First-principles data

At the DFT-r2SCAN level, the Mo1 Ta3 W3(11$\bar{2}$0) surface (#160) (6.8 Å film) shows a surface energy of 3.15 J/m^2. At the DFT (LDA) level, the Au1 Zn1(001) surface (#198) (10.0 Å film) shows a calculated bandgap of 0.00 eV. In the lab, bulk Au1 Zn1 (CsCl type, Pm-3m) shows a band gap of 0 eV (a metal, no gap). According to DFT-PBEsol, a Sb substitutional on Si in Ba2 Ga3 Si1 (#187) (1 in 4) has an energy of substitution of -0.51 eV. At the DFT-r2SCAN level, the I1 Na1 Ni1 O6(11$\bar{2}$0) surface (#149) (7.4 Å film) shows a maximum spin magnetic moment on a single atom of 0.872 Bohr magnetons. At the DFT-PBEsol level, a neutral Ga vacancy defect in As1 Ga1 In5 P5 (#156) (48-atom cell) shows a calculated HOMO-LUMO gap of 0.000 eV. At the DFT-PBEsol level, the Ni1 Si1(010) surface (#59) (9.8 Å film) shows a surface energy of 1.94 J/m^2. At the HISS level, the Nb2 Ta2 Ti1(110) surface (#12) (8.7 Å film) shows a calculated bandgap of 0.00 eV. According to DFT-PBEsol, neutral antisite Al on the Ta sublattice in Al3 C3 Hf4 Ta2 (#15) (24-atom cell, from the pure elements) has a formation energy E$_f$ of 1.88 eV.